DFT results

Formula, Space group, System, Theory, Remark, Result
θ-Al2O3, C2/m, magnesium-for-aluminum substitution complexed with an aluminum monovacancy, HSE06, the host may rearrange around Mg_Al–v_Al(+1); Mg_Al–v_Al can rearrange into a lower defect; the host may rearrange around v_Al(+1), complex binding energy for Mg_{Al}[0] + V_{Al}[+1] → (Mg_{Al}–V_{Al})[+1] (positive means attraction) 0.61 eV
C, Fd-3m, sulfur substitutional complexed with a sulfur substitutional, HSE06, S_C–S_C(+3) may not be converged, complex binding energy for S_{C}[+1] + S_{C}[+2] → (S_{C}–S_{C})[+3] (positive means attraction) -2.06 eV
HfZrO4, Pc, "Ga on Hf's site next to Ta on Hf's site, an ordered alloy", HSE06, the host may rearrange around Ga_Hf–Ta_Hf(+2); the host may rearrange around Ga_Hf(+1), complex binding energy for Ga_{Hf}[+1] + Ta_{Hf}[+1] → (Ga_{Hf}–Ta_{Hf})[+2] (positive means attraction) 0.07 eV
monoclinic ZrO2, -, calcium-for-zirconium substitution complexed with a germanium-for-zirconium substitution, PBE0, the host may rearrange around Ca_Zr–Ge_Zr(0); the host may rearrange around Ca_Zr(0), complex binding energy for Ca_{Zr}[0] + Ge_{Zr}[0] → (Ca_{Zr}–Ge_{Zr})[0] (positive means attraction) 0.93 eV
m-HfO2, -, nitrogen-for-oxygen substitution complexed with an yttrium-for-hafnium substitution, HSE06, the host may rearrange around N_O–Y_Hf(+1), complex binding energy for N_{O}[+2] + Y_{Hf}[-1] → (N_{O}–Y_{Hf})[+1] (positive means attraction) 0.56 eV
wurtzite GaN, -, calcium-for-gallium substitution complexed with a hydrogen interstitial defect, HSE06, -, complex binding energy for Fermi energy at the valence band edge (positive means attraction) 1.10 eV; complex binding energy for Fermi energy at mid-gap (positive means attraction) 1.58 eV; complex binding energy for Fermi energy at the conduction band edge (positive means attraction) 0.85 eV; complex binding energy for neutral pair from neutral constituents (positive means attraction) 4.29 eV
zircon-type ZrSiO4, -, aluminum-for-silicon substitution complexed with a nitrogen-for-oxygen substitution, HSE06, Al_Si–N_O(+4) has rearranged away from the named sites; N_O(+5) can rearrange into a lower defect; N_O(+5) may not be converged; the host may rearrange around N_O(+5), complex binding energy for Al_{Si}[-1] + N_{O}[+5] → (Al_{Si}–N_{O})[+4] (positive means attraction) 4.43 eV
4H-SiC, P63mc, B on C's site next to N on C's site, r2SCAN, -, complex binding energy for B_{C}[0] + N_{C}[+1] → (B_{C}–N_{C})[+1] (positive means attraction) 0.14 eV; complex binding energy for B_{C}[-1] + N_{C}[+1] → (B_{C}–N_{C})[0] (positive means attraction) 0.52 eV